Calculated properties

reduced-density amorphous InGaZnO4 (ρ = 5.24 g cm⁻³), In atom (neighbours O at 2.10, 2.15, 2.20 and 2.32 Å; nearest metal Zn at 3.15 Å; 2.25 Å from the defect) with the most spin in its sphere at an O vacancy holding one H (charge 0; as H on metal; the missing O was bonded to 1 In, 1 Ga and 1 Zn; nearest metals Zn at 2.1 Å, Ga at 2.2 Å, In at 2.3 Å, Zn at 2.8 Å and In at 3.0 Å) by LAK on r²SCAN geometries (remark: not checked against measurements; a learned potential made the glass; the isotropic part lacks core polarization; this form is never the stable one in HSE06) → isotropic hyperfine parameter a for In-115 6788 MHz, ¹¹⁵In HFCC (smallest-magnitude principal component) 6696 MHz, ¹¹⁵In A-tensor principal value (middle by absolute value) 6707 MHz, ¹¹⁵In hyperfine coupling tensor principal component (largest in magnitude) 6962 MHz